Computed values

TaMoN2 [P3, No. 143], neutral Ta monovacancy (V(Ta)) (3-fold site), 36-atom cell, μi = μi(pure element) / r2SCAN meta-GGA / ΔEf 2.22 eV
Al8P3As5 [R3m, No. 160], neutral Al monovacancy (V(Al)) (site 8 of 8), 48-atom cell, μi = μi(pure element) / LAK (remark: doubtful: it includes the strain energy of another functional's geometry) / ΔEf 4.49 eV
Ba2CuO2Se [P4/mmm], neutral Ba interstitial, 24-atom cell, from the pure elements / PET-OMat-S (machine-learned potential) / ΔEf 1.33 eV
In3GaSe4 [P3m1, No. 156], neutral interstitial Cu atom (Cu(i)), 32-atom cell, μi = μi(pure element) / PBE+D3(BJ) (remark: doubtful) / ΔEf 1.48 eV
CuAl2S4, neutral Al vacancy (4-fold site) in a sheet, 28-atom cell, from the pure elements / DFT (PBEsol) / ΔEf 2.82 eV
Ge2SiN4 [I-42d], neutral Li interstitial, 28-atom cell, from the pure elements / MACE-MPA-0 (machine-learned potential) / ΔEf 1.05 eV
Mg2Ag3In3 [P-6m2, No. 187], neutral Mg monovacancy (V(Mg)) (site 1 of 2), 24-atom cell, μi = μi(pure element) / DFT (PBEsol) (remark: doubtful: it includes the strain energy of another functional's geometry) / ΔEf 0.49 eV
Sn3Ge3N8 [Pm, No. 6], neutral Ge monovacancy (V(Ge)) (site 2 of 3), 28-atom cell, μi = μi(pure element) / PBE+D3 (remark: doubtful: it includes the strain energy of another functional's geometry) / ΔEf 6.79 eV
In2AlAsSb2 [P3m1, No. 156], neutral interstitial H atom (H(i)), biaxial ε∥ = +2%, (0001) plane in the ordered lattice's basis, cell size 24 atoms, μi at pure-element values / r2SCAN meta-GGA (remark: doubtful: it includes the strain energy of another functional's geometry) / ΔEf 1.36 eV
TaNbP2 [Imm2, No. 44], neutral P monovacancy (V(P)) (next to 2 Nb and 4 Ta), 36-atom cell, μi = μi(pure element) / DFT (PBE) (remark: doubtful) / ΔEf 4.08 eV
W5Mo2C7 [Cm, No. 8], neutral W monovacancy (V(W)) (site 4 of 5), 42-atom cell, μi = μi(pure element) / SevenNet-0 (machine-learned potential) / ΔEf 2.50 eV
TiSiC2 [P3m1], neutral C-on-Si antisite (site 2 of 4), 48-atom cell, from the pure elements / DFT-LDA (remark: doubtful: it includes the strain energy of another functional's geometry) / ΔEf 4.49 eV
Ga2AlP2As [Cm], neutral P-on-As antisite, 36-atom cell, from the pure elements / DFT (PBEsol) / ΔEf -0.20 eV
MgHgZn3S5 [Cm, No. 8], neutral Zn monovacancy (V(Zn)) (site 3 of 3), 30-atom cell, μi = μi(pure element) / DFT (PBE) / ΔEf 3.80 eV
Nb3CP2 [R32, No. 155], neutral C-on-P antisite (C(P)), 24-atom cell, μi = μi(pure element) / DFT (PBEsol) / ΔEf 2.03 eV
BiSb3Se3Te3, neutral Se vacancy (next to 2 Bi and 4 Sb) in a sheet, 20-atom cell, from the pure elements / PBEsol+D3(BJ) / ΔEf 2.24 eV